First-principles data

The reaction Cu(hfac)2 → Cu(hfac)* + hfac* (Cu(hfac)2 = bis(hexafluoroacetylacetonato)copper) on pristine Ru(0001) (cell footprint 1.57 nm², gas pressure set to 10 Pa) was studied in transition-state theory on r²SCAN+rVV10 (remark: this method missed its lab check on sticking probabilities; a higher saddle may lie on the way; an unconfirmed saddle; crowded by its periodic images; the adsorbed molecule has a nearly broken bond; the product can fall back, so it assumes a further step that takes 1 s; with estimated vibrations), where its log10 of the site-normalized net reaction rate in s⁻¹ at 150 °C, with competing channels neglected equals -8.0, its log10 of the site-normalized net reaction rate in s⁻¹ at 250 °C, with competing channels neglected equals -6.2, its log10 of the site-normalized net reaction rate in s⁻¹ at 350 °C, with competing channels neglected equals -5.0 and its log10 of the site-normalized net reaction rate in s⁻¹ at 450 °C, with competing channels neglected equals -4.1. Within rev-vdW-DF2//r²SCAN+rVV10, the reaction [C2H5O]* + Hf(NEtMe)4 → NEtMe* + [C2H5O]Hf(NEtMe)3 (Hf(NEtMe)4 = tetrakis(ethylmethylamido)hafnium) at a full inhibitor layer of ethanol (bound by EtOH + OH* → C2H5O* + H2O; 5.9 per nm²), less one molecule per cell, on OH-terminated amorphous HfO₂ (6.7 OH nm⁻²) (simulation cell cross-section 1.19 nm²) (remark: not checked against measurements; crowded by its periodic images; from a constrained structure, not a true saddle; one patch of a glass that a learned potential made) is found to have an activation energy E_a referenced to the adsorbed state of 2.16 eV.